Calculated properties

| Formula | Space group | System | Theory | Remark | Axial hyperfine parameter b of ⁹¹Zr (defined by A∥ = a + 2b) [MHz] |
|---|---|---|---|---|---|
| ordered Hf0.5Zr0.5O2 | #7 | titanium–carbon defect pair (Ti_Hf–C_O), polar orthorhombic phase, Hf and Zr in alternate (001) planes, charge +1, spin 1/2, on the O site with 2 Hf and 1 Zr at a mean 2.11 Å, about C1 symmetry, nucleus: Zr with 6 O at 2.03 to 2.28 Å and 1 C at 2.59 Å, 2.59 Å from the atom with the most spin | PBEsol on HSE06 geometries | hardly checked against measurements for such a metal; this charge is never the stable one; the isotropic part lacks core polarization | -9.22 |
| monoclinic zirconium oxide | - | substitutional tantalum impurity at the zirconium site, charge 0, spin 1/2, about C1 symmetry, nucleus: Zr with 7 O at 2.06 to 2.27 Å, 3.47 Å from the atom with the most spin | HSE06 | hardly checked against measurements for such a metal; the isotropic part lacks core polarization | -0.43 |